At the HSE06 level, an O vacancy near the interface of amorphous La2O3 on amorphous HfO2 (1.3 Å into the amorphous HfO2 from interface 1, at a site bonded to 3 Hf + 1 La) (remark: one site in one model; this method missed its lab check) shows an isotropic part of the 177Hf hyperfine tensor at the atom with the largest spin, charge state +1 of 50.4 MHz.
According to HSE06, O vacancy with 2 added H atoms near the amorphous HfO₂/amorphous SiO₂ interface (in the amorphous HfO₂, 5.5 Å away from interface 1) (remark: one site in one model; this method missed its lab check) has an isotropic part of the 177Hf hyperfine tensor at the atom with the largest spin, charge state +1 of 59.6 MHz.
At the HSE06 level, an O vacancy near the interface of amorphous HfO2 on amorphous Al2O3 (0.1 Å into the amorphous Al2O3 from interface 1, at a site bonded to 1 Al + 2 Hf) (remark: one site in one model; this method missed its lab check) shows an isotropic part of the 177Hf hyperfine tensor at the atom with the largest spin, charge state -1 of 29.7 MHz.
At the HSE06 level, a complex of one oxygen vacancy and 2 hydrogen atoms near the interface of HfO₂ on GaN(0001) (GaN(0001)/a-HfO₂, Ga face, interface 1, distance 0.8 Å into a-HfO₂) (remark: one site in one model; the passivant doesn't stay bonded at the defect; this method missed its lab check) shows an isotropic part of the 177Hf hyperfine tensor at the atom with the largest spin, charge state +1 of 33.1 MHz.